1. amorphous In-Ga-Zn oxide (In:Ga:Zn = 1:1:2), O atom (bonded to 1 In, 1 Ga and 2 Zn at 1.87 to 2.17 Å), defect-free, quenched sample 8: r²SCAN with semicore states (remark: such values missed their lab check; a learned potential made the glass) oxygen-17 quadrupolar coupling C_Q 1.89 MHz
2. Al₇BN₈ in Cm, #8, substitutional manganese impurity at the aluminum site (Mn(Al)), ordered compound, not a random alloy, Wyckoff site 4b, 4 × N at d_avg = 1.90 Å: DD-RSH-CAM shortest Mn–N separation, defect charge 0 1.95 Å, magnitude of the Mn displacement from its lattice site for defect charge 0 0.09 Å, shortest Mn–N separation, defect charge -1 2.04 Å, magnitude of the Mn displacement from its lattice site for defect charge -1 0.04 Å, shortest Mn–N separation, defect charge -2 2.09 Å, magnitude of the Mn displacement from its lattice site for defect charge -2 0.21 Å